When orthorhombic Cr3FeB2 [Fdd2, #43] (no spin) is calculated with DFT (PBE), the ΔHf is -0.37 eV per atom. When tetragonal Hf5AlSn2 [I4/mcm, #140] is calculated with r2SCAN meta-GGA, the ΔHf is -0.45 eV per atom.